binary-encounter-Bethe (BEB) theory on Hartree-Fock orbitals with an ωB97M-V threshold run on gaseous ZnCl(NC4H8), name: chloro(pyrrolidino)zinc (remark: not checked against measurements) finished: electron collisional ionisation rate coefficient in a Maxwellian plasma with kT_e = 2 eV = 5.3e-16 m³/s, electron collisional ionisation rate coefficient in a Maxwellian plasma with kT_e = 3 eV = 3.7e-15 m³/s, electron collisional ionisation rate coefficient in a Maxwellian plasma with kT_e = 5 eV = 2.3e-14 m³/s, electron collisional ionisation rate coefficient in a Maxwellian plasma with kT_e = 10 eV = 1.2e-13 m³/s
ωB97M-V//r2SCAN+rVV10 run on β-phase Si3N4(0001) with surface group densities of 6.0 nm⁻² (NH2) and 6.0 nm⁻² (NH), reaction N-SiCl3* + H → N-SiCl2* + HCl (ligand's removal by a hydrogen atom; following N-H* + SiCl4 → N-SiCl3* + HCl; the grafted Si is bonded to one NH of the surface), surface supercell of 1.50 nm² (remark: not checked against measurements) finished: E_ads of the unreacted molecule (negative = bound) = 0.04 eV, reaction energy with both reactants and products at infinite separation = 0.38 eV, ΔE_rxn from the separated reactants to the adsorbed products, prior to desorption = 0.23 eV, energy cost of desorbing the gaseous product from the surface = 0.14 eV
LAK ΔSCF on r2SCAN geometries run on monoclinic HfO2(001) between Ti3AlC(001) electrodes, O atom (bonded to 3 Hf at 2.06 to 2.11 Å; 4.9 Å into the monoclinic HfO2(001) from the electrode's outer plane) in a stack (remark: atoms' shifts narrowly missed their lab check; one small model of the interface; the stack's own moments are left out; the shift's zero is unsure by a few tenths of an eV) finished: core-level shift (CLS) of O 1s from its mean binding energy in (001)-oriented monoclinic HfO2 between 3 and 5.5 Å from the metal = 0.03 eV
HSE06 run on single N-for-O substitution in a low-density model of amorphous InGaZnO4 at 5.24 g/cm³, at an O position whose bonds measured 1.86 and 1.89 Å to Zn and 2.05 Å to In before the defect was introduced (remark: a learned potential made the glass; not checked against measurements, and a related check on crystals missed; one site in one model) finished: reaction energy ΔE for V_O (charge 0) + ½N2 → filled site (charge -1) with EF at the conduction band minimum (negative if favourable) = 0.51 eV, reaction energy ΔE for V_O (charge +2) + ½N2 → filled site (charge -1) with EF at the conduction band minimum (negative if favourable) = -0.02 eV
scalar-relativistic LDA run on isolated F⁰–Ga⁰ atom pair, lowest state found, impact parameter b = 0, vs. Ecm (remark: not checked against measurements) finished: turning-point distance for a collision energy of 1 eV = 1.266 Å, turning-point distance for a collision energy of 3 eV = 1.233 Å, turning-point distance for a collision energy of 10 eV = 1.148 Å, turning-point distance for a collision energy of 30 eV = 1.014 Å, turning-point distance for a collision energy of 100 eV = 0.815 Å, turning-point distance for a collision energy of 300 eV = 0.602 Å
r2SCAN+rVV10 run on atomic O adsorbed on hydroxylated MgO(111), with 13.1 bridging OH per nm², adsorbate surface density 1.09 × 10¹⁸ m⁻² (remark: at best metastable, as a reacted form is lower in r2SCAN+rVV10) finished: net Bader charge of the adsorbate = -0.59 e, adsorbate-induced shift of the vacuum level = 1.47 eV, size of the Hirshfeld-partitioned spin moment on the adsorbed species = 0.00 Bohr magnetons
r2SCAN+rVV10 run on a free-standing (011) film of 8 cation layers cut from monoclinic (P21/c) HfO2, with 1 HF taken up on each face per 37 Å² cell (remark: not checked against measurements) finished: mean d(cation–F) for 1-coordinate F at the surface = 1.92 Å, mean net atomic charge from Bader analysis for surface fluorine bound to 1 cation = -0.71 e, mean d(M–O_3c) at the surface = 2.10 Å, average Bader charge on surface O atoms bonded to 3 cations = -1.31 e, mean surface M–(μ_2-OH) distance = 2.17 Å, avg. OH Bader charge (at the surface, bound to 2 cations) = -0.67 e
r2SCAN on r2SCAN+rVV10 geometries run on hydroxylated α-Al2O3(0001) surface with 15.3 bridging OH groups per nm², intact adsorbed Hf(OEt)4, adsorbed at a surface density of 0.73 × 10¹⁴ per cm² finished: ΔE_vac (adsorbate-covered minus adsorbate-free surface) = -0.20 eV
RPBE run on (20-21)[1-210] STGB in hcp Os (remark: not checked against measurements) finished: work of separation per unit area = 5.51 J/m²
r2SCAN-D4//PBE0-D3(BJ) run on the gas-phase reaction BaMe2 → BaMe + Me (remark: not checked against measurements) finished: BDE_298 = 184.1 kJ mol⁻¹
r²SCAN run on amorphous mixed oxide of indium, gallium and zinc in the atomic proportions 2:2:1, O atom (bonded to 1 In and 2 Ga; 2.88 Å from the defect) at interstitial H (charge +1; as a hydroxyl; nearest metals Ga at 2.4 Å, Ga at 2.4 Å, In at 2.9 Å, In at 3.1 Å and Ga at 3.1 Å) (remark: such values missed their lab check; a learned potential made the glass) finished: ¹⁷O QCC (C_Q) = 6.26 MHz, asymmetry parameter of the nuclear quadrupole interaction = 0.21
r2SCAN on r2SCAN+rVV10 geometries run on vitreous Na2Si2O5, reaction Si-O + H2O → Si-OH + H-O of one molecule with one Si-O bond, single site chosen for a low-energy product: bond length 1.67 Å, Si under attack bound to 4 O, departing O bound to 2 Si and 1 Na with angles of 92° and 150° to that bond (remark: barely checked against measurements; a learned potential made the glass; other bonds change too; probably about 0.2 eV too low, to judge by coupled cluster on molecules; the search is unsure in glasses with a metal; includes the molecule's move from another atom, where it may react more easily) finished: barrier to reaction from the molecule's energetically most favourable state beside the bond = 0.83 eV
r2SCAN with HSE06 band edges run on C-type Dy2O3, boron substituting for oxygen, growth conditions Δμ_B = 0 eV and Δμ_O = 0 eV, measured from the elemental solids or gases (remark: the guest's 4f shell is frozen; not checked against measurements) finished: E_form at the VBM (q = -3) = 24.27 eV, energy of defect formation with the Fermi level at the gap centre = 5.73 eV
HSE06 ΔSCF on r2SCAN+rVV10 geometries run on dried amorphous SiO2 surface with strained, exposed Si and a free OH density of 1.4 nm⁻², surface O atom (bonded to 2 Si, and to B of the adsorbate; 1.4 Å below the adsorbate-free surface's top heavy atom) beside intact adsorbed BF3, adsorbed at a surface density of 0.69 × 10¹⁴ per cm² (remark: its lab check passed, but had no case like this; one small patch, and a learned potential made the glass; the surface is metastable, as it has a lower form; at best metastable, as a reacted form is lower) finished: O 1s XPS peak position on a binding-energy scale zeroed at the adsorbate-free surface's vacuum level and calibrated with one measured line = 538.14 eV, O 1s BE shift from the substrate signal = -0.01 eV
LAK on r2SCAN geometries run on amorphous mixed oxide of indium, gallium and zinc in the atomic proportions 1:3:6, Ga atom (bonded to 4 O; 3.75 Å from the defect) at an O vacancy (charge 0; the missing O was bonded to 1 Ga and 2 Zn; nearest metals Zn at 1.6 Å, Ga at 1.6 Å, Zn at 2.2 Å, Zn at 2.6 Å and Ga at 3.3 Å) (remark: such values missed their lab check; a learned potential made the glass) finished: ⁷¹Ga quadrupolar coupling constant C_Q = -9.2 MHz
PBEsol on rescaled r2SCAN geometries run on Mo (Im-3m) (remark: not checked against measurements) finished: area-normalized bulk ballistic conductance G_bal/A along [001] at 300 K = 1.31 ×10¹⁵ S/m²